First-principles data

1. In3AuNi (space group P2/m): PBEsol electronic DOS in a window of about ±0.2 eV centered on the Fermi energy 0.319 states/eV per atom
2. Pb2CSn (space group Ama2): WC electronic DOS in a window of about ±0.2 eV centered on the Fermi energy 0.336 states/eV per atom
3. W3Si2 (space group P4/mbm), under biaxial strain of -2% in the (001) plane: HISS+SOC electronic DOS in a window of about ±0.2 eV centered on the Fermi energy 0.354 states/eV per atom, average in-plane stress (tensile positive) -7.740 GPa
4. ZnNiRhTa (space group I-4m2), using the TaRhPtZn cell parameters: PBEsol (remark: doubtful: the average over energy may be far from the value at the Fermi level itself, and can even change the other way) electronic DOS in a window of about ±0.2 eV centered on the Fermi energy 0.658 states/eV per atom, Fermi velocity averaged over the Fermi surface 1.583 10⁵ m/s
5. NiCr3 (space group Pm-3n): AM05 electronic DOS in a window of about ±0.2 eV centered on the Fermi energy 1.450 states/eV per atom
6. CaTlO3 (space group Pm-3m): r²SCAN electronic DOS in a window of about ±0.2 eV centered on the Fermi energy 0.182 states/eV per atom, Hill-averaged shear modulus G_H 45.52 GPa, Hill-averaged Young's modulus 121.4 GPa, elastic stiffness constant C11 230.9 GPa, elastic stiffness constant C12 67.51 GPa, elastic stiffness constant C44 30.11 GPa
7. GaBiSe4 (space group Cmmm): HSE06 electronic DOS in a window of about ±0.2 eV centered on the Fermi energy 0.585 states/eV per atom
8. tantalum(IV) selenide (space group R-3m), under biaxial strain of -1.6% in the (0001) plane: r2SCAN+rVV10 electronic DOS in a window of about ±0.2 eV centered on the Fermi energy 0.491 states/eV per atom, Fermi velocity averaged over the Fermi surface 5.438 10⁵ m/s
9. nickel subselenide (space group Cmcm): r²SCAN electronic DOS in a window of about ±0.2 eV centered on the Fermi energy 0.763 states/eV per atom
10. Fe2RhCo2NiGa2 (space group P-4m2): vdW-DF-cx electronic DOS in a window of about ±0.2 eV centered on the Fermi energy 0.811 states/eV per atom, DOS spin polarization near E_F -46.18 %, maximum spin magnetic moment on a single atom 2.884 μB
11. ZrSc2Hg (space group P4/mmm): HSE06 electronic DOS in a window of about ±0.2 eV centered on the Fermi energy 0.564 states/eV per atom, Fermi velocity averaged over the Fermi surface 3.826 10⁵ m/s
12. Ga2Zr3 (space group P4/mbm): r²SCAN electronic DOS in a window of about ±0.2 eV centered on the Fermi energy 1.051 states/eV per atom
13. CoTaMo4 (space group Cmmm): rMS-RPBEl electronic DOS in a window of about ±0.2 eV centered on the Fermi energy 0.861 states/eV per atom, DOS spin polarization near E_F 12.79 %, maximum spin magnetic moment on a single atom 1.743 μB
14. 3R-niobium(IV) sulfide, under an applied pressure of 2 GPa: r2SCAN+D3(BJ) electronic DOS in a window of about ±0.2 eV centered on the Fermi energy 0.907 states/eV per atom, Fermi velocity averaged over the Fermi surface 2.319 10⁵ m/s
15. Al4Cu5Pt (space group P3m1): PBEsol (remark: doubtful) electronic DOS in a window of about ±0.2 eV centered on the Fermi energy 0.376 states/eV per atom
16. Zn2IrGe (space group P63/mmc): vdW-DF-C09 electronic DOS in a window of about ±0.2 eV centered on the Fermi energy 0.191 states/eV per atom